First-principles data

compound	case	theory	remark	result
GaN	complex formed by Fe at the Ga position and Mg at the Ga position, charge 0, spin 2, about Cs symmetry, nucleus: N with 1 Fe at 1.93 Å and 3 Ga at 1.96 to 1.98 Å, 1.93 Å from the atom with the most spin	DD-PBE0 on HSE06 geometries	-	isotropic ¹⁴N hyperfine coupling a 5.90 MHz; axial ¹⁴N hyperfine coupling b (A∥ = a + 2b) 1.39 MHz; net spin on the atom (in its Voronoi cell) 0.144 electrons
AlN	vanadium at the Al position, charge +1, spin 1/2, about Cs symmetry, nucleus: N with 1 V at 1.87 Å and 3 Al at 1.92 to 1.96 Å, 1.87 Å from the atom with the most spin	HSE06	sensitive to the k-mesh	isotropic ¹⁴N hyperfine coupling a -4.18 MHz; axial ¹⁴N hyperfine coupling b (A∥ = a + 2b) 1.13 MHz; quadrupole coupling eQVzz/h of ¹⁴N 0.36 MHz; field-gradient asymmetry η 0.43; net spin on the atom (in its Voronoi cell) -0.011 electrons; net s spin on the atom (in its PAW sphere) -0.002 electrons